According to RPBE, interstitial N at the coincidence interface of B20 CoSi(001) with bcc Ta(110) (one solute atom per 1.15 nm², matched at 6:15 surface cells, rotated by 1°, Ta strained by 2.7% and -3.2%) (remark: the same calculation in r2SCAN missed its lab check; an idealized interface, with no sites tried inside the Ta; the interface was relaxed in a higher electronic state; the host has moments that may be an artifact; the conductor would break within itself first) has a Rice-Wang ΔW_sep per solute, solute retained on the cleaved Ta surface (< 0 embrittling) of -0.97 eV.
According to transition-state theory on r2SCAN+rVV10, the reaction O-[C4H13NSi]* + HfCl4 → O-HfCl3* + [C4H13NSi]Cl at a full inhibitor layer of bis(dimethylamino)dimethylsilane (bound by SiMe2(NMe2)2 + 2 H* → SiC4H13N* + C2H7N; 2.0 per nm²), less one molecule per cell, on amorphous WO3 with 4.1 OH per nm² (a model of tungsten's native oxide) (1.46 nm² cell, gas at 10 Pa) (remark: not checked against measurements; an upper limit; assumes that the by-product leaves freely; one patch of a glass that a learned potential made; the final products' energy is unknown; the product isn't quite the equation's; with estimated vibrations) has a log₁₀ of the net reaction rate per surface site (s⁻¹) at 150 °C, side reactions ignored of -25.6, a log₁₀ of the net reaction rate per surface site (s⁻¹) at 250 °C, side reactions ignored of -18.2 and a log₁₀ of the net reaction rate per surface site (s⁻¹) at 350 °C, side reactions ignored of -13.2.
According to HSE06 on r2SCAN geometries, a Zn atom (bonded to 4 O; to 5 O without the defect; 3.45 Å from the defect) at interstitial H (charge -1; as a hydroxyl; nearest metals In at 2.5 Å, Zn at 2.6 Å, Ga at 2.6 Å, In at 2.6 Å and In at 3.0 Å) in amorphous oxide with a metal composition of In:Ga:Zn = 2:1:1 (remark: such values missed their lab check; a learned potential made the glass; it may ionize in a larger cell; metals trap two of the electrons, and in HSE06 such forms are almost never as stable as charge +1; includes a lasting rearrangement of the glass) has a C_Q(⁶⁷Zn) of 43.0 MHz.
At the ωB97M-V/SMD//B3LYP-D4 with 12 explicit outer waters level, the aqueous half-reaction [CuO(H2O)4]⁺ + H2O + H⁺ + e⁻ ⇌ [Cu(OH)(H2O)5]⁺ (remark: the method's mean absolute error on like measurements is 0.19 V) shows a standard electrode potential vs SHE of 2.51 V.